Computed values

[r2SCAN+rVV10] HgNa2K2P2 (R-3m): NN Hg–P separation = 2.38 Å, NN Na–P separation = 3.08 Å, NN K–P separation = 3.21 Å
[r2SCAN] Sc2Ga (P63/mmc): λ at the reflectance dip = 460 nm, reflectance at the dip = 40 %
[r2SCAN+rVV10] RuK2ONI5 (Pnma): principal component of the electric field gradient at the nitrogen site = -2.84 ×10²¹ V/m², asymmetry parameter of the electric field gradient at N = 0.10, N NQCC (absolute value) = 1.41 MHz, frequency of the uppermost N NQR line = 1.09 MHz
[r2SCAN] AgPd3Sc4 (P4/mmm): λ at the reflectance dip = 460 nm, reflectance at the dip = 22 %